Computed values

amorphous SiOₓ with x = 1.75 (modelled as Si40O70), one NH3 molecule, at one cell's lowest site, centred 2.44 Å from the nearest atom of the undisturbed glass, closest contact N to Si 2.13 Å, at rest / r2SCAN+rVV10 (remark: the glass is a bond-switching model) / total Bader charge of the molecule 0.05 e / maximum intramolecular bond distance 1.024 Å / maximum atomic displacement of the glass 0.26 Å / ΔE$_{strain}$ of the amorphous host 0.61 eV
amorphous Y2Si2O7, one H2 molecule, at one cell's bottleneck, in a ring of 2 Y, 3 Si and 5 O atoms, centred 1.72 Å from the nearest atom of the undisturbed glass, closest contact H to O 2.18 Å, at the transition state / r2SCAN+rVV10 (remark: a learned potential made the glass) / total Bader charge of the molecule -0.02 e / length of the intramolecular bond (r$_{intra}$) 0.738 Å / maximum atomic displacement of the glass 0.52 Å / ΔE$_{strain}$ of the amorphous host 0.38 eV
amorphous-phase SnO$_2$, one H2 molecule, site of lowest insertion energy in one supercell, nearest atom of the unperturbed glass 1.91 Å from its center, tightest contact H–O 1.84 Å, thermal motion neglected / r2SCAN+rVV10 (remark: a learned potential made the glass; for the intact gas, which may also react with the glass) / total Bader charge of the molecule 0.00 e / length of the intramolecular bond (r$_{intra}$) 0.756 Å / maximum atomic displacement of the glass 0.48 Å / ΔE$_{strain}$ of the amorphous host 0.19 eV
amorphous-phase MgSiO$_3$, one H2O molecule, site of lowest insertion energy in one supercell, nearest atom of the unperturbed glass 1.61 Å from its center, tightest contact H–O 1.29 Å, thermal motion neglected / r2SCAN+rVV10 (remark: a learned potential made the glass; bonds of the glass change; for the intact gas, which may also react with the glass) / total Bader charge of the molecule -0.07 e / maximum intramolecular bond distance 1.107 Å / maximum atomic displacement of the glass 1.22 Å / ΔE$_{strain}$ of the amorphous host 0.85 eV / locked-in strain energy following removal of the guest species 0.10 eV